[r²SCAN] Co7Fe5 (P3m1), Mn substitutional on Co (site 7 of 7), 14.3% Mn: density of states within about 0.4 eV of the Fermi level = 0.912 states/eV per atom, spin polarisation near the Fermi level = -69.13 %, net spin moment of the cell = 28.29 μB, largest spin moment on one atom = 3.439 μB
[PBEsol] AuAgK2S2(010) (C2/m), 9.5 Å film: surface energy = 0.2 J/m²
[HSE06] Mn2CsFrBr6 (P-6m2) (remark: not the ground state): largest spin moment on one atom = 4.619 μB
[PBEsol+DMFT] Nb2CN (P6_3/mmc), Cl substitutional on C, 1 in 8: largest lasting moment of a d shell in the paramagnet = 0.085 μB, largest instantaneous moment of a d shell = 1.645 μB
[r²SCAN+D3(BJ)-ATM] CdZn4S3Te2 (Imm2), (010) surface, 8.1 Å film: calculated smallest direct gap = 1.378 eV
[PBEsol] AuMoV2(110) (P4/mmm), 11.0 Å film: surface energy = 2.3 J/m²
[r²SCAN] VMnSe3 (Pm), neutral Se vacancy defect (next to 3 Mn and 1 V), 30-atom cell (remark: doubtful: the cells may be in different spin or electronic states, so their differences needn't come from the stated change): density of states within about 0.4 eV of the Fermi level = 0.448 states/eV per atom, net spin moment of the cell = 0.009 μB
[r²SCAN] Mo2Zr Laves phase, vanadium substitutional on Zr, 1 in 8: lattice constant a = 7.562 Å, mean distance from the doped site to its 16 nearest neighbours = 3.146 Å, change in volume per atom = -1.425 %
[HISS] LiGaO2 (lithium gallium oxide) (I-42d), (110) surface plane, 7.9 Å film: ionization potential = 8.0 eV
[r²SCAN-L] Ta5CN4 (P-6m2), neutral C vacancy defect, 40-atom cell, from the pure elements (remark: doubtful: it includes the strain energy of another functional's geometry): defect formation energy = 2.1 eV
[PBEsol+SOC] Co4Pt4Ni (I4/mmm): net moment = 1.0 μB per atom
[HSE06] Zn5STe4 (Imm2), (100) surface, 8.4 Å film: electron affinity = 3.1 eV